Computed values

At the DFT-r2SCAN level, hexagonal BaSrNi4Ge2 [P-6m2, hexagonal] shows an interband ε2 (3 eV) of 6.6 and an interband ε2 (5 eV) of 5.0.